## amorphous Al2O3 on amorphous InGaZnO4, O atom (bonded to 1 Al at 1.76 Å and 2 In at 2.00 to 2.15 Å; 4.5 Å from the defect's centre; 2.0 Å into the amorphous InGaZnO4 from the interface) at an O vacancy with added 2 Cl (charge +2; 1.2 Å into the amorphous InGaZnO4 from the interface) in a stack
HSE06 ΔSCF results
remark: atoms' shifts narrowly missed their lab check; one small model of the interface; includes a wider rearrangement of the stack
defect-induced shift in the O 1s binding energy of the same atom: 0.85 eV

## amorphous Ga-Zn oxide (Ga:Zn = 2:1), hydroxyl's O at interstitial H (charge +1)
LAK ΔSCF on r2SCAN geometries results
remark: a learned potential made the glass; without the cell's charged background, about 0.2 eV higher per unit of positive charge; some sites include a lasting rearrangement of the glass
mean O 1s binding energy of 32 sites minus that of all O atoms in the defect-free film: 1.39 eV
lowest O 1s core-level shift among 32 sites, relative to the mean O 1s binding energy of the defect-free film: 0.49 eV
shift in O 1s core-electron binding energy (ΔCEBE) from the O average of the film without defects, maximum of 32 sites: 2.50 eV
average O 1s chemical shift for oxygen bonded to 2 Ga (12 sites, relative to the mean oxygen binding energy in the defect-free film): 1.42 eV
site-averaged oxygen 1s core-electron binding energy shift (ΔCEBE) for the 10 sites bonded to 1 gallium and 1 zinc atoms, relative to the oxygen mean in the defect-free film: 1.12 eV
site-averaged oxygen 1s core-electron binding energy shift (ΔCEBE) for the 8 sites bonded to 1 gallium and 2 zinc atoms, relative to the oxygen mean in the defect-free film: 1.75 eV